DFT results

Formula  System  Functional  Remark  Segregation energy from a substitutional site in bulk RuAl (negative if bound) (most stable site) [eV]
S substituting for Ru at the Σ5 (210)[001] symmetric tilt grain boundary in RuAl with the CsCl structure  solute coverage of one atom per 1.19 nm²  r²SCAN  not checked against measurements  -2.09